When the Ge–Ge complex (Ge_{Si}–Ge_{Si}) in β-silicon nitride (overall spin moment 1 μB when the defect charge is -1, 0 μB when it is -2, metastable arrangement when it is -1) is calculated with HISS (remark: it has rearranged away from the named sites; one charge is never the lowest (negative U); such values missed their lab check), the Franck–Condon relaxation energy in charge state -1 after a vertical transition from charge state -2 is 1.31 eV, the Huang-Rhys parameter for charge state -1, from the relaxed geometry of charge state -2 is 56, the ħω_eff, charge state q = -1, along the -1/-2 configuration coordinate is 20 meV, the Franck–Condon relaxation energy in charge state -2 after a vertical transition from charge state -1 is 1.66 eV, the Huang-Rhys parameter for charge state -2, from the relaxed geometry of charge state -1 is 57 and the ħω_eff, charge state q = -2, along the -1/-2 configuration coordinate is 26 meV.
We ran r2SCAN molecular dynamics on a recoiling S atom in WS2 (2H polytype, bonded to 3 W, 150-atom cell at 0 K, at r2SCAN+rVV10's lattice, kicked along [-0.18 -0.82 1 0.12], 50° from pointing at a bonded neighbour, on a line that passes 0.8 Å from the W atom 3.9 Å ahead, one trajectory after a recoil of 11.9 eV) and found that its kinetic energy of the primary knock-on atom at 42.22 fs is 1.34 eV, its kinetic energy of the primary knock-on atom at 60.51 fs is 0.54 eV, its kinetic energy of the primary knock-on atom at 92.26 fs is 0.34 eV, its kinetic energy of the primary knock-on atom at 133.67 fs is 0.11 eV, its kinetic energy of the primary knock-on atom at 199.03 fs is 0.16 eV and its kinetic energy of the primary knock-on atom at 294.58 fs is 0.16 eV.
When the reaction CHCHCCHCCH* + O* → CHCHCCHCC* + OH* on Ir(100) is calculated with r2SCAN+rVV10//rev-vdW-DF2 (remark: not checked against measurements), the ΔE_rxn (species adsorbed separately) is 0.05 eV.
We ran DD-PBE0 on HSE06 geometries on Al on C's site next to Sn on C's site in C (space group Fd-3m) (charge 0, spin 1/2, about Cs symmetry, nucleus: C with 2 C at 1.45 Å, 1 Al at 1.76 Å and 1 Sn at 2.13 Å, with the most spin) and found that its A_iso(¹³C) is 121 MHz, its b(¹³C) (where A∥ = a + 2b) is 44.4 MHz and its Voronoi atomic spin population ρ is 0.378 electrons.
We ran optB88-vdW//rev-vdW-DF2 on the reaction Mo(CH3C(CH2)(CH3)N)((CH3)3CN)(N(CH3)2)2* → Mo((CH3)3CN)(N(CH3)2)2* + CH3C(CH2)(CH3)N* on Mo/N-terminated β-Mo2N(001) (remark: the same calculation in rev-vdW-DF2 missed its lab check) and found that its E_a from the adsorbed reactant is 1.14 eV.
When Fe on Li's site in ferroelectric LiTaO3 (space group R3c) is calculated with DD-RSH-CAM (remark: less sure for a partly filled d or f shell; a charge may not be stable; this method missed its lab check), the transition level (+3/+4) above E_v is 1.12 eV, the transition level (+3/+4) below E_c is 5.42 eV, the triple donor level (+2/+3) above E_v is 1.18 eV, the triple donor level (+2/+3) below E_c is 5.37 eV, the donor level (0/+1) above E_v is 6.08 eV and the donor level (0/+1) below E_c is 0.46 eV.
We ran RPBE//r2SCAN+rVV10 on the etch step *TiCl + HCl(g) → *TiCl-Cl + H (on 1 O) (HCl splitting its H-Cl bond; once the site has reacted with 1 HCl) on bare anatase TiO₂(001) surface (1.28 nm² supercell) (remark: not checked against measurements; the surface is metastable, as it has a lower form) and found that its initial-state adsorption energy E_ads (negative values indicate binding) is 0.15 eV.
When the aqueous conversion of [Au(C3H2O4)2]⁻ (square planar, singlet, ligand bound by 4 carboxyl O) to [Au(C3H2O4)(C3H3O4)(OH)]⁻ (square planar, singlet, ligand bound by 3 carboxyl O, protonated at carboxyl O) (balanced by liquid water; ligand, in any protonation state: malonate) is calculated with PBE0-D3(BJ)/SMD//B3LYP-D4 with no outer waters (remark: not checked against measurements), the ΔG° at 25 °C is 8.9 kJ/mol.
We ran r2SCAN+rVV10 on the band of the In-Cl stretch of Cl bonded to In (one mode per cell) at the reacting site after the step MoO2Cl2 → MoO2Cl* + Cl* on bare InP(110) surface (1.5 nm² surface cell) (remark: not checked against measurements; the product may have lower forms) and found that its per-cell infrared absorption intensity for light polarized normal to the surface is 5.7 km/mol.
We ran RPBE//rev-vdW-DF2 on the NH₃* + F* → NH₂* + HF* step on the (110) surface of RuAl with mixed Al/Ru termination (remark: not checked against measurements) and found that its ΔE_rxn (species adsorbed separately) is 0.92 eV.
We ran HSE06-D3(BJ)//r2SCAN+rVV10 with a ωB97M-V cluster correction on the etch step (*O)3Si(OH) + HF(g) + NH3(g) → (*O)3SiF + H2O(g) + NH3(g) (HF replacing OH, with NH3 as the proton's relay) on amorphous SiO2 with 1.4 free OH per nm² (at the Si that starts bonded to O at 1.62, O at 1.63, O at 1.65 and O at 1.66 Å, whose 1.62 Å bond breaks, 1.45 nm² cell) (remark: r2SCAN+rVV10 missed its lab check on barriers; a lower path may exist; one patch of a glass that a learned potential made; one site of one small amorphous model; the surface is metastable, as it has a lower form) and found that its E(TS) − E(adsorbed reactants) is 0.64 eV, its ΔE_TS vs. isolated reactants is -0.70 eV, its reverse energy barrier ΔE‡ relative to an intermediate is 0.46 eV and its effective activation energy E_a,eff (largest rise from any state to any subsequent state, desorption included) is 0.97 eV.
We ran rev-vdW-DF2 on MoH2Cp2 adsorbed on Mo(110) (remark: this method missed its lab check on binding energies; an adsorbate's ring lies on the surface, and has nearly left its metal; some starts fell apart, so it may be short-lived) and found that its harmonic Gibbs free energy of adsorption at 10 Pa and 200 °C is -3.41 eV, its harmonic Gibbs free energy of adsorption at 10 Pa and 300 °C is -3.13 eV and its harmonic Gibbs free energy of adsorption at 10 Pa and 400 °C is -2.85 eV.